Computed values

Within PET-OMAD-S (machine-learned potential), a (101̄0)-oriented wurtzite mercuric selenide surface (15.1 Å slab) is found to have a surface energy per unit area of 0.2 J m⁻².
Within DFT (LDA), the (010) surface of CsNC (Amm2) (8.6 Å film) (remark: doubtful: it includes the strain energy of another functional's geometry) is found to have a surface energy per unit area of 0.2 J m⁻².